First-principles data

We ran rev-vdW-DF2//r2SCAN+rVV10 on the removal of one surface atom as TiBr4(g) on pristine rutile TiO$_{2}$(110) after substitution of 2 Br for each of 2.6 O/nm² (A = 1.15 nm² per surface cell) (remark: not checked against measurements; a rebuilt layer, which a real surface needn't reach; an upper bound; sensitive to the slab's thickness) and found that its ΔE$_{rem}$ (minimum over sites found, any ligands supplied by the surface) is 3.40 eV.